{"compound": "gaseous Mn(CO)3⁺", "system": "quintet, cation of: tricarbonylmanganese", "method": "ωB97X-D3(BJ)", "stockholder (Hirshfeld) charge on Mn [e]": 0.43, "Hirshfeld q_min(CO ligand) [e]": 0.16, "highest sum of the C and O Hirshfeld charges within one carbonyl ligand [e]": 0.21, "Hirshfeld ρ_s(Mn)": 3.90, "lowest Hirshfeld spin population among the carbonyl ligands": 0.00, "highest Hirshfeld spin density on any one CO ligand": 0.05}
{"compound": "InGaZnO4", "space_group": "P2/m", "system": "Hf on In's site next to Mg on Zn's site, Ga and Zn ordered in rows, charge +1, on the In site with 6 O at 2.17 to 2.23 Å", "method": "r2SCAN meta-GGA", "Bader charge of one O atom 4.3 Å from the defect center [e]": -1.30, "Bader charge of one Ga atom 4.5 Å from the defect center [e]": 1.92, "Bader charge of one Zn atom 4.6 Å from the defect center [e]": 1.33, "Bader charge of one Zn atom 5.2 Å from the defect center [e]": 1.33, "Bader charge of one O atom 5.9 Å from the defect center [e]": -1.31}
{"compound": "clean Ru(0001)", "system": "MoO2Cl2 adsorbed on a full inhibitor layer of butylphosphonic acid (bound by BuPO3H2 → PC4H10O3* + ½ H2; 5.7 per nm²), 1.57 nm² supercell", "method": "r²SCAN+rVV10", "remark": "the adsorbed precursor is ionized, so this holds only at about one per cell; the reference layer relaxed to a lower form", "smallest separation between an O atom of the molecule and an H atom of an inhibitor [Å]": 2.40, "vertical distance of the precursor's Mo above the undisturbed layer's highest heavy atom [Å]": 1.3, "adsorbate net charge from Bader analysis [e]": -0.44}
{"compound": "gas-phase ion-pair formation e⁻ + InMe2Cl → InMeCl⁺ + CH3⁻ + e⁻", "method": "r²SCAN-D4//ωB97X-D3(BJ)", "remark": "not checked against measurements", "thermodynamic threshold (T = 0 K) [eV]": 9.54}
{"compound": "amorphous multicomponent oxide with In, Ga and Zn cations in a mole ratio of 2:1:2", "system": "Zn atom (with a share of the trapped electrons; neighbours O at 1.99, 2.06 and 2.14 Å; nearest metal Zn at 2.50 Å; 1.78 Å from the defect) at an O vacancy (charge 0; the missing O was bonded to 1 In, 1 Ga and 2 Zn; nearest metals Zn at 1.6 Å, Ga at 1.8 Å, Zn at 1.8 Å, In at 2.9 Å and Zn at 3.4 Å)", "method": "HSE06 on r²SCAN geometries", "remark": "such values missed their lab check; a learned potential made the glass", "⁶⁷Zn NQCC (C_Q) [MHz]": 21.1, "quadrupolar asymmetry": 0.45}
{"compound": "β-gallium sesquioxide", "space_group": "#12", "system": "Ga-site Tc, 6-fold O-coordinated Ga site, mean distance 2.00 Å, total magnetic moment 3 μB for q = +1 and 2 μB for q = 0", "method": "HSE06 hybrid DFT", "remark": "such energies were too low in their lab check", "vertical optical ionization energy, electron to the conduction band, initial charge state 0 [eV]": 1.51}
{"compound": "Rh_4 cluster supported on a WS2 monolayer", "system": "unreacted adsorbed state", "method": "HSE06+D3(BJ)//r²SCAN+rVV10", "remark": "the same calculation in r2SCAN+rVV10 missed its lab check", "energy of the heaped or upright form less the flat-lying form [eV]": -0.49}
{"compound": "quartz (silicon(IV) oxide)", "space_group": "#154", "system": "pair made of an O interstitial and Si-site Zr, charge -2, atom: Si with 5 O at 1.68 to 1.78 Å, 1.7 Å from the defect", "method": "PBEsol ΔSCF on r²SCAN geometries", "remark": "such values missed their lab check; the frozen core may make Si's shifts 10 to 20% too large", "Si 2p core-electron binding energy shift (ΔCEBE) relative to the pristine lattice [eV]": -2.17}
{"compound": "Al-doped tetragonal (P42/nmc) HfO2 with Al on 6.25% of cation sites and compensating vacancies on 1.56% of O sites", "system": "epitaxially strained to the (001) plane of the polar phase at +2% biaxial strain, in its own lowest-energy orientation, single Hf30Al2O63 SQS", "method": "DFT (PBEsol)", "remark": "not checked against measurements; the tetragonal cell is distorted, and is tetragonal only on average", "shortest axis of the pseudocubic unit cell [Å]": 4.997, "intermediate pseudocubic lattice parameter [Å]": 5.098, "length of the longest pseudocubic cell edge [Å]": 5.323}
{"compound": "amorphous Si3N4 with 4.3×10¹⁴ cm⁻² NH2 and 4.3×10¹⁴ cm⁻² NH", "system": "reaction NH2* + OctPO3H2 → C8H18O3P* + NH3 (OctPO3H2 = octylphosphonic acid), 10 Pa gas pressure, 2.33 nm² cell", "method": "transition-state theory on r²SCAN+rVV10", "remark": "this method missed its lab check on sticking probabilities; its edge-sharing tetrahedra may be unusually reactive; one patch of a glass that a learned potential made; the slab has a lower form; with estimated vibrations", "Arrhenius activation energy E_a with the adsorbed state as initial state, T = 250 °C [eV]": 0.72, "log10 of the forward prefactor in s⁻¹ at 250 °C, with the adsorbed state as the initial state": 13.8, "common logarithm of the forward reaction rate coefficient (per second, from the adsorbed state) at 250 °C": 6.9, "log10 of the probability of reaction per gas-surface collision at 250 °C": 0.0}
{"compound": "hydrogenated amorphous silicon carbon nitride (SiCN:H) with 21 at.% H (model composition Si46N32C26H28)", "system": "one NH3 molecule, one amorphous cell, at its Si11C5N6 ring bottleneck, nearest atom 1.79 Å from the center in the gas-free matrix, minimum penetrant–matrix distance H–N 1.85 Å", "method": "r²SCAN+rVV10", "remark": "not checked against measurements; the glass is a bond-switching model; for the intact gas, which may also react with the glass; counted from a lower form of the glass", "migration energy E_m (deepest site to the peak of the lowest-barrier path across the glass) [eV]": 2.21}
{"compound": "the gas-phase dissociative ionization e⁻ + MoFCl4 → MoCl4⁺ + F + 2 e⁻", "method": "PBE0-D3(BJ)//ωB97X-D3(BJ)", "remark": "not checked against measurements", "thermodynamic threshold (T = 0 K) [eV]": 12.03}
{"compound": "CaTiO3 in the perovskite structure with 1 Ga and 1 F substituting for Ti and O, respectively, per 8 f.u.", "system": "lowest-energy configuration found, zero stress, space group P1, pseudocubic axes with a ≤ b ≤ c", "method": "r²SCAN+rVV10", "remark": "not checked against measurements", "unit-cell edge length a [Å]": 3.793, "b lattice parameter [Å]": 3.805, "c [Å]": 3.834, "V per formula unit [Å3]": 55.32, "avg. ∠M–X–M (X = anion linking MX₆ octahedra) [degrees]": 153.8, "largest cell-angle deviation Δθ_max from 90° [degrees]": 1.0}
{"compound": "gaseous Mo4F20", "system": "from the crystal with space group C2/m, 1 formula unit per primitive cell", "method": "rev-vdW-DF2", "magnitude of the molecular dipole [D]": 0.33, "mean bond length ⟨d(Mo–F)⟩ [Å]": 1.916}
{"compound": "C in place of one Rh atom 5.2 Å below the Rh(110) surface", "system": "C relaxes off the site", "method": "r²SCAN+rVV10 on rescaled rev-vdW-DF2 geometries", "remark": "the same calculation in rev-vdW-DF2 missed its lab check on pure metals", "E_sub (C from CH4(g) − 2 H2(g), Rh to Rh(s)) [eV]": 3.52}
{"compound": "free-standing (100) slab of tetragonal (P42/nmc) Hf0.5Zr0.5O2 with 8 cation layers", "system": "(hkl) in the 3.6 × 3.6 × 5.2 Å cell setting, Hf/Zr ordered in alternate planes, in-plane ε_xx = ε_yy = +3%, no adsorbates", "method": "r²SCAN+rVV10", "remark": "not checked against measurements; it may have no barrier to the lower form; only metastable", "effective co-ordination number of cation layer 1, counting inwards from each face and averaging the two": 4.8, "effective co-ordination number of cation layer 2, counting inwards from each face and averaging the two": 6.0, "effective co-ordination number of cation layer 3, counting inwards from each face and averaging the two": 6.85, "effective co-ordination number of cation layer 4, counting inwards from each face and averaging the two": 6.4}